Ca2Zn3Ga5 (Ibam) by r²SCAN => colour parameter L* 81, CIELAB a* 1, yellowness (b*) 2, chroma C* 2
In1 Ir2 Ni1 Zn2 Zr3 (Amm2, no. 38) by r²SCAN => colour parameter L* 79, CIELAB a* -1, yellowness (b*) 0.00, chroma C* 1
Al2 Cu1 (Pnma, no. 62) by r²SCAN => colour parameter L* 88, CIELAB a* 1, yellowness (b*) -2, chroma C* 3
Ca3Pd3Tl2Pb (Amm2) by r²SCAN => colour parameter L* 83, CIELAB a* 1, yellowness (b*) 9, chroma C* 9
Ba1 Co1 Ga1 Mg2 (P4/mmm, no. 123) by r²SCAN => colour parameter L* 74, CIELAB a* 1, yellowness (b*) -4, chroma C* 5
LaAgAu2 (Fm-3m) by r²SCAN => colour parameter L* 80, CIELAB a* -5, yellowness (b*) 5, chroma C* 7
Pd9Ag2Sb (P4/mmm) by r²SCAN => colour parameter L* 83, CIELAB a* 1, yellowness (b*) 2, chroma C* 3
Ba2Ni4Ga3Si (P-4m2) by r²SCAN => colour parameter L* 78, CIELAB a* 0.00, yellowness (b*) 9, chroma C* 9